Simulation summary

1. tetragonal I5In4Rb (No. 87), +2.25% biaxial strain in the (001) plane: PBEsol volume 42.9 Å^3/atom